Calculated properties

compound, symmetry, theory, remark, ΔH_mix relative to YSc3N4 (Pmmm) and YAl3N4 (Pmmm) [meV/atom]
YSc2AlN4, "Pmm2, No. 25", GGA-PBEsol, doubtful: the cell and its end members may not have kept one structure, 65.03